gaseous FeS2⁺, quartet, rearranged, cation of: iron disulfide by ωB97X-D3(BJ) → shortest Fe–S interatomic distance 2.242 Å, S–Fe–S valence angle 52 deg
polar orthorhombic (Pca21) ZrO2 with Be on 9.38% of the cation sites and compensating vacancies on 4.69% of the O sites, cell and ions relaxed to zero stress, single Zr29Be3O61 SQS cell by r²SCAN+rVV10 (remark: a more distorted form of the stress-free polar phase is lower) → theoretical density 5.603 g/cm³, effective frequency of the polar phonons 312 cm⁻¹
low-density a-InGaZnO4 (ρ = 5.53 g/cm³), Ga atom (with a share of the trapped electrons; neighbours O at 1.86, 1.87 and 1.88 Å; nearest metal Ga at 2.40 Å; 2.53 Å from the defect) at an O vacancy holding one H (charge -1; as H on metal; the missing O was bonded to 1 In and 2 Ga; nearest metals Ga at 1.6 Å, In at 2.1 Å, Ga at 2.5 Å, Zn at 3.4 Å and In at 3.5 Å) by HSE06 ΔSCF on r²SCAN geometries (remark: not checked against measurements; a learned potential made the glass; metals trap two of the electrons, and in HSE06 such forms are almost never as stable as charge +1; includes a lasting rearrangement of the glass; without the cell's charged background, about 0.2 eV higher per unit of positive charge) → Ga 2p core-level binding energy shift relative to the Ga average in the defect-free film -0.73 eV
AbbA BccB-stacked parallel GaSe bilayer, stacking order: bottom → top, anions: uppercase, doping: symmetric dual gate, carrier temperature: 300 K, geometry: fixed, step: top vacuum − bottom vacuum, each extrapolated to midway between the outermost atoms by LDA (remark: the same calculation in r2SCAN+rVV10 missed its lab check) → out-of-plane potential step at electron sheet concentration ns = 3×10¹³ cm⁻² -10.3 mV
one O2 molecule on free-standing monolayer 1H-WSe2 with two Se vacancies, one in each face and as close as they can be by rev-vdW-DF2 on r²SCAN+rVV10 geometries (remark: r2SCAN+rVV10 missed its lab check on the few such cases measured; one such state, which may not be the lowest) → energy relative to the free gas (dissociated and chemisorbed) -8.71 eV
polar orthorhombic (Pca21) Hf0.5Zr0.5O2 with Er on 6.25% of the cation sites and compensating vacancies on 1.56% of the O sites, ε_biax = 0%, (001) film, one Hf15Zr15Er2O63 SQS, monodomain, axes: 1 long, 3 along P (P = 0 in fluorite) by GGA-PBEsol (remark: not checked against measurements) → stiffness coefficient C44 81 GPa, stiffness coefficient C55 78 GPa, stiffness coefficient C66 113 GPa
bare C54-TiSi2(001), surface Si atom (bonded to 4 Ti and Si, and to Ga of the adsorbate; level with the adsorbate-free surface's top heavy atom) beside intact adsorbed GaEt3, coverage 0.64 per nm² by r²SCAN on r²SCAN+rVV10 geometries (remark: the thin slab distorts; the surface is metastable, as it has a lower form; at best metastable, as a reacted form is lower) → net Bader charge of the silicon atom in the ground state -0.62 e, Q_Bader of Si (final state, incl. core-hole charge) -1.10 e
gaseous ScH2(NH2), name: amidodihydridoscandium by PBE0-D3(BJ)//ωB97X-D3(BJ) (remark: not checked against measurements) → IP_vert 9.28 eV, adiabatic ionization energy (rearranged cation) 6.80 eV, electron affinity at the fixed neutral geometry 0.35 eV, adiabatic electron affinity 0.57 eV, VDE of the anion 0.73 eV
hydrogen interstitial (H_i) in amorphous In-Zn oxide with In:Zn = 2:1, total charge -1, r(H–In) = 1.76 Å, r(H–Zn) = 2.10 Å, r(H···O) = 2.53 Å to the nearest O by r²SCAN (remark: a learned potential made the glass; this method's wavenumbers just missed their lab check) → frequency of the highest harmonic H mode 1694 cm⁻¹, Bader charge on H -0.41 e
Cl substituting for Mo at the coincidence interface of tetragonal MoSi2(110) with Si-terminated 3C-SiC(111), one solute per 0.71 nm² of interface, lattice-matched at 4:9 surface cells with a 0.1° twist, mismatch strain of -2% and -2.3% taken up by SiC by r²SCAN (remark: not checked against measurements; an idealized interface, with no sites tried inside the SiC; includes a transfer of charge that parted faces wouldn't have) → E_seg at the SiC fracture surface vs. a bulk MoSi2 substitutional site (negative = bound) -8.22 eV
OH-terminated amorphous Ta2O5 (4.7 OH nm⁻²), reaction O-H* + Ru(EtCp)2 → O-Ru(EtCp)* + EtCpH (Ru(EtCp)2 = bis(ethylcyclopentadienyl)ruthenium) at a full inhibitor layer of (dimethylamino)trimethylsilane (bound by SiMe3(NMe2) + H* → SiC3H9* + C2H7N; 3.9 per nm²), 1.27 nm² slab cell, gas phase at 10 Pa by transition-state theory on r²SCAN+rVV10 (remark: not checked against measurements; crowded by its periodic images; from a constrained structure, not a true saddle; one patch of a glass that a learned potential made; the final products' energy is unknown; the slab has a lower form; with estimated vibrations) → log₁₀ of the net reaction rate per surface site (s⁻¹) at 150 °C, side reactions ignored -75.0, log₁₀ of the net reaction rate per surface site (s⁻¹) at 250 °C, side reactions ignored -61.1, log₁₀ of the net reaction rate per surface site (s⁻¹) at 350 °C, side reactions ignored -51.7
gaseous ZrF4(NMe3)⁻, doublet, anion of: tetrafluoro(trimethylamine)zirconium by ωB97X-D3(BJ) (remark: the ion is at best metastable) → max. bond angle F-Zr-N 155 deg